Simulation summary

r²SCAN run on MnFe6Ge6 (P6/mmm, No. 191) finished: magnetic moment at the Mn site = 3.96 Bohr magnetons, magnetic moment at the Fe site = 2.38 Bohr magnetons
r2SCAN+U run on CuCrO3 (C2/m, No. 12) finished: magnetic moment at the Cu site = -0.78 Bohr magnetons, magnetic moment at the Cr site = 2.02 Bohr magnetons
r2SCAN+U run on Ac2NiMnO6 (C2/m, No. 12) finished: magnetic moment at the Ni site = 1.64 Bohr magnetons, magnetic moment at the Mn site = 2.75 Bohr magnetons
r2SCAN+U run on Rb3Li2UCl9 (P-3m1) finished: magnetic moment at the U site = 1.88 Bohr magnetons